Tl2InGaTe4 (space group I-42m); G0W0@r2SCAN (with r2SCAN's spin-orbit coupling added); calculated lowest direct energy gap at the G0W0 level including spin–orbit interaction 1.14 eV; calculated G₀W₀+SOC gap difference Eg(direct) − Eg(fundamental) 0.05 eV
Cd2TeS (space group Pmc21); G0W0@r2SCAN (with r2SCAN's spin-orbit coupling added); calculated lowest direct energy gap at the G0W0 level including spin–orbit interaction 1.67 eV; calculated G₀W₀+SOC gap difference Eg(direct) − Eg(fundamental) 0.00 eV